DFT results

At the DFT-r2SCAN level, V₂Li₄O₅ in C2/m shows a formation energy of -2.37 eV atom⁻¹.
According to DFT-r2SCAN, Pt₂IrZr₃Sc₂ in Cmcm has a calculated density of 10.04 g/cm³, a cohesive energy of 6.38 eV atom⁻¹ and a total DOS at the Fermi energy of 0.908 per eV per atom.
At the PBEsol level, Si: the Si(001) surface with 2 N and 2 H added, structure 2206ae shows an energy change from the start of -0.38 eV.
According to DFT-r2SCAN, Fe₂SrAs₂ in I4/mmm has a formation energy of -0.64 eV atom⁻¹.